Calculated properties

rVV10 gives sodium trichlorostannate (NaSnCl3) [Cmc21] a volume per atom of 27.8 Å³/atom.